DFT results

A self-trapped hole in Sr6SeS5 (C2/m) was studied in r2SCAN+rVV10 (remark: no self-trapped carrier was found), where its trapping energy equals 0.00 eV.
A small electron polaron in tetragonal ZnGa2GeN4 (#121) was studied in r²SCAN (remark: no self-trapped carrier was found), where its trapping energy equals 0.00 eV.
Within r²SCAN, a self-localized hole in rhombohedral CaZr(SO4)3 (#161) is found to have a trapping energy of 1.27 eV, a level above valence band of 2.96 eV and a distortion energy of 1.69 eV.
A small electron polaron in monoclinic ZrSe3 (#11) was studied in r2SCAN+rVV10 (remark: no self-trapped carrier was found), where its trapping energy equals 0.00 eV.